DFT results

Pd3InSn2 (Cmcm), (100) surface, 12.2 Å film by AM05 (remark: doubtful: it includes the strain energy of another functional's geometry) => surface energy 1.15 J/m²
Ru2RhCoAl4 (R3m), (11-20) surface, 4.2 Å film by LDA => work function 4.89 eV
Ta5W4Cu (P4/mmm), (110) surface, 6.8 Å film by r2SCAN => work function 4.88 eV
Cu2ZnSiSSe3 (Cm), (010) surface, 3.8 Å film by LDA => ionization potential 5.55 eV
lithium cadmium borate (P-1), (110) surface, 8.8 Å film by HSE06 => computed band gap 3.95 eV
Ca5ZnO6 (C2/m) by SevenNet-0 (machine-learned potential) => volume 13.5 Å³ per atom
Ta2Pt3S2Se8 (C2/m), sheet, 2 layers by rVV10 => density of states within about 0.2 eV of the Fermi level 0.291 states/eV per atom
K2FeRuO6 (R3m) by LDA (remark: doubtful: it includes the strain energy of another functional's geometry) => energy of formation -1.75 eV per atom
Ni4ZnO5, film, in (001) orientation,, about 7 Å thick ({110} on the underlying cubic axes), with Mn for the outermost Ni by PBEsol+U => electron affinity 3.71 eV
RuPd5GeSi2 (Amm2), neutral Ge-on-Pd antisite defect (Ge(Pd)) (site 3 of 3), 36-atom cell, from the pure elements by PBEsol => defect formation energy 0.31 eV
diyttrium triselenide (Fddd), (001) surface, 18.1 Å film by HISS (remark: doubtful: it includes the strain energy of another functional's geometry) => surface energy 0.51 J/m²
NbVSb4 (Cm) by PBEsol => bulk modulus 105 GPa